{"formula": "half-Heusler TaCoSn", "sg": "F-43m", "xc": "PBEsol", "static dielectric constant κ": 31.0}
{"formula": "ordered ZrRhSb0.75As0.25", "sg": "P-43m", "xc": "GAM", "remark": "doubtful", "static dielectric constant κ": 23.5}
{"formula": "Sc3InSi4O14", "sg": "R-3m", "xc": "PBEsol", "static dielectric constant κ": 31.7}
{"formula": "ordered CdSi0.5Ge0.5P1.5As0.5", "sg": "P1", "xc": "PBEsol", "remark": "doubtful", "static dielectric constant κ": 15.1}